DFT results

ωB97X-D3(BJ) run on gaseous Cr(CO)4(NCMe)⁺, quartet, cation of: (acetonitrile)tetracarbonylchromium (remark: a ground state's spin is unsure) finished: Hirshfeld charge on Cr = 0.34 e, stockholder (Hirshfeld) charge on each carbon monoxide ligand = 0.10 e, q_Hirsh(MeCN) = 0.27 e, Hirshfeld spin population on the Cr atom = 2.66, Hirshfeld α − β electron population per carbonyl ligand = 0.06, Hirshfeld α−β spin population on MeCN = 0.10